{"formula": "Nb2CSeS", "sg": "P321", "xc": "r2SCAN+rVV10", "theoretical density [g/cm^3]": 5.98, "energy above the lowest-energy combination of other phases [meV/atom]": 30, "cohesive energy [eV per atom]": 6.39, "DOS(E_F) [per eV per atom]": 0.21}
{"formula": "Al7TiMo8O24", "sg": "Pm", "xc": "r2SCAN+U", "theoretical density [g/cm^3]": 4.76, "energy above the lowest-energy combination of other phases [meV/atom]": 105}
{"formula": "CuGa35N36", "sg": "P3m1", "xc": "r2SCAN", "theoretical density [g/cm^3]": 6.10, "energy above the lowest-energy combination of other phases [meV/atom]": 42, "cohesive energy [eV per atom]": 4.42}
{"formula": "MgAgAs-type LuPtSb", "xc": "r2SCAN", "theoretical density [g/cm^3]": 11.93, "energy above the lowest-energy combination of other phases [meV/atom]": -215, "cohesive energy [eV per atom]": 5.50}
{"formula": "ZnBe3Te4", "sg": "I-42m", "xc": "r2SCAN+rVV10", "theoretical density [g/cm^3]": 5.27, "energy above the lowest-energy combination of other phases [meV/atom]": 10, "cohesive energy [eV per atom]": 3.39}
{"formula": "B6O3N4", "sg": "P-62m", "xc": "r2SCAN", "theoretical density [g/cm^3]": 2.00, "energy above the lowest-energy combination of other phases [meV/atom]": 10, "cohesive energy [eV per atom]": 6.80}
{"formula": "ZnTa2S6", "sg": "P-31m", "xc": "r2SCAN+D4", "theoretical density [g/cm^3]": 5.56}
{"formula": "beta-MnS", "sg": "F-43m", "xc": "r2SCAN+rVV10", "theoretical density [g/cm^3]": 3.45, "energy above the lowest-energy combination of other phases [meV/atom]": -66, "cohesive energy [eV per atom]": 4.37, "expt.": "density 3.3 g/cm³ (β, cubic, 298 K); MnS (Fm-3m): cohesive energy 773.7 kJ/mol (enthalpy of atomisation at 298 K)"}
{"formula": "chalcopyrite CdSiP2", "xc": "r2SCAN", "theoretical density [g/cm^3]": 3.96, "energy above the lowest-energy combination of other phases [meV/atom]": -114, "cohesive energy [eV per atom]": 3.42, "expt.": "density 4 g/cm³ (chalcopyrite)"}
{"formula": "Al8OsW11O48", "sg": "P2", "xc": "r2SCAN", "theoretical density [g/cm^3]": 5.09, "energy above the lowest-energy combination of other phases [meV/atom]": 32, "cohesive energy [eV per atom]": 6.34}
{"formula": "Pd4Se", "sg": "P-421c", "xc": "r2SCAN", "theoretical density [g/cm^3]": 10.59, "energy above the lowest-energy combination of other phases [meV/atom]": -8, "cohesive energy [eV per atom]": 3.96, "DOS(E_F) [per eV per atom]": 0.45, "expt.": "density 10.74 g/cm³ (pycnometry)"}
{"formula": "InGaO3", "sg": "R-3", "xc": "r2SCAN", "theoretical density [g/cm^3]": 6.94, "energy above the lowest-energy combination of other phases [meV/atom]": 44, "cohesive energy [eV per atom]": 4.68}
{"formula": "Ba17Hf18N36", "sg": "P4mm", "xc": "r2SCAN", "theoretical density [g/cm^3]": 7.80, "energy above the lowest-energy combination of other phases [meV/atom]": 47, "cohesive energy [eV per atom]": 6.05, "DOS(E_F) [per eV per atom]": 0.25}
{"formula": "CaHf4Mo4Sn3B12", "sg": "P-3m1", "xc": "PBEsol", "theoretical density [g/cm^3]": 8.87, "energy above the lowest-energy combination of other phases [meV/atom]": 101, "DOS(E_F) [per eV per atom]": 0.26}
{"formula": "TlAgMgCdSe4", "sg": "P-42c", "xc": "r2SCAN", "theoretical density [g/cm^3]": 5.60, "energy above the lowest-energy combination of other phases [meV/atom]": 17, "cohesive energy [eV per atom]": 2.90}
{"formula": "Ta3C2", "sg": "P-3m1", "xc": "r2SCAN", "theoretical density [g/cm^3]": 14.75, "energy above the lowest-energy combination of other phases [meV/atom]": 24, "cohesive energy [eV per atom]": 8.51, "DOS(E_F) [per eV per atom]": 0.27}